| Formula | Symmetry | Case | Method | Density of states within about 0.4 eV of the Fermi energy [states/eV per atom] |
|---|---|---|---|---|
| BaSi2 | P6/mmm | Ni substituting for Si, 1 in 24 | DFT (PBEsol) | 0.492 |